Computed values

crystal	space group	method	result
MnSiO3	P21/c	r²SCAN+U shifted to the HSE06 gap	onset of direct absorption at 1 per μm 5.28 eV; calculated onset above band gap 1.02 eV; onset of direct absorption at 10 per μm 7.05 eV; direct absorption at 589 nm 0.00 per μm; efficiency of an ideal solar cell 0.5 μm thick by direct absorption 0.0 %
lanthanum monoantimonide	P4/mmm	r²SCAN+rVV10	mean Bader basin volume (La) 24.2 Å³; mean Bader basin volume (Sb) 35.8 Å³